First-principles data

Task: estimate the MACE-MPA-0 (machine-learned potential) result for CuTa3 in Cmmm, No. 65 (P = 8 GPa).
Answer: V/N 16.1 Å³/atom

Q: What does HSE06+D3(BJ) give for MoReS2Te2 in Cm (+2.4% shear strain between [001] and [010])?
A: The electronic density of states near the Fermi level (within about 0.4 eV) is 0.160 states/eV per atom.

Q: What does PBEsol give for Al6PtNi3Ru2 in P4/mmm, No. 123?
A: The electronic density of states near the Fermi level (within about 0.4 eV) is 0.390 states/eV per atom, the VRH shear modulus G is 88.41 GPa, the aggregate Young's modulus Y (VRH) is 229.6 GPa, the elastic stiffness c11 is 263.9 GPa, the elastic stiffness c12 is 148.2 GPa and the elastic stiffness c13 is 149.5 GPa.

Task: estimate the PBEsol result for Mn3P in I-4, No. 82.
Answer: a-axis lattice constant 8.779 Å, c-axis length 4.367 Å, mass density 7.728 g/cm³, mean distance to the closest neighbouring atom 2.234 Å, minimum first-shell coordination distance d_min of Mn 2.216 Å and maximum distance from Mn to its first-shell neighbors 2.793 Å
In the lab, it shows a = 9.178 Å (Fe3P type, X-ray diffraction) and a density of 6.753 g/cm³ (X-ray).